Computed values

## calcite-type indium borate
DFT (r2SCAN) results
electronic permittivity: 3.42
lowest optical vibration at Γ: 155 cm⁻¹
highest vibration at Γ, with the longitudinal shift: 1389 cm⁻¹

## rhombohedral RbSbF6 (rubidium hexafluoroantimonate) in R-3, no. 148
G₀W₀@r2SCAN, before the exciton results
theoretical band gap by G0W0, before the exciton: 10.52 eV

## Na2(BF4)(BH4) in C2
hybrid DFT (HSE06) results
theoretical least direct gap: 7.87 eV

## hexagonal Al2GaY5Si7 in P-6m2, no. 187
linear response in PBEsol results
electron-phonon coupling λ: 0.63

## cubic antiperovskite Na3OCl
HSE06+D3 results
theoretical band gap: 3.79 eV

## hexagonal Ir3Mg2Ge in P63/mmc, no. 194
isotropic Eliashberg theory in PBEsol results
superconducting temperature by isotropic Eliashberg theory: 10.0 K

## rhombohedral Y5S4 in R-3m, no. 166
PBEsol, fully quasi-harmonic results
mean linear thermal expansion at 300 K in the full quasi-harmonic approximation by PBEsol: 12.1 10⁻⁶/K

## monoclinic TlReO4 (thallium perrhenate) in P21, no. 4
DFT (r2SCAN) results
electronic permittivity: 3.31
lowest optical vibration at Γ: 13 cm⁻¹
highest vibration at Γ, with the longitudinal shift: 997 cm⁻¹

## monoclinic In2K2SiS4 in P21, no. 4
DFT (r2SCAN) results
density: 2.95 g/cm³
energy above competing phases: 87 meV/atom
cohesive energy: 3.50 eV/atom

## hexagonal Ru3Sc3GeAs2 in P-62m, no. 189
DFT (r2SCAN) results
volume: 16.1 Å³ per atom

## monoclinic InKGe2O6 in C2/c, no. 15
DFT (r2SCAN) results
mean lattice thermal conductivity with one isotope of each element at 300 K by the Boltzmann equation in r2SCAN: 5.26 W/(m K)
share of the heat-carrying phonons' scattering that is by four-phonon collisions at 300 K by the Boltzmann equation in r2SCAN: 5 %

## hexagonal Rh4Li3H4 in P-6m2, no. 187
a learned potential, harmonic, on a structure that the potential relaxed and DFT didn't results
lowest optical phonon at Γ (negative if imaginary) by a learned potential: -153 cm⁻¹
highest phonon at Γ without the LO shift by a learned potential: 1298 cm⁻¹
lowest phonon among the waves that double the cell (negative if imaginary) by a learned potential: -247 cm⁻¹
most imaginary phonon (negative, or 0 if there is none) by a learned potential: -247 cm⁻¹
top of the phonon spectrum by a learned potential: 1398 cm⁻¹

## NbO-type molybdenum mononitride
DFT (r2SCAN) results
energy of formation: -0.44 eV per atom
observed: MoN (phase not stated): formation enthalpy -70 kJ/mol

## tetragonal Ga2PbTe4 in I-4, no. 82
DD-RSH-CAM with spin-orbit coupling results
theoretical excess of the least direct gap over the band gap by DD-RSH-CAM: 0.13 eV

## orthorhombic MgTiO5PF in P212121, no. 19
DFT (PBEsol) results
net moment: 0.00 μB per atom

## BaSi3 in P63/mmc
DFT (PBE) results
volume: 23.4 Å³ per atom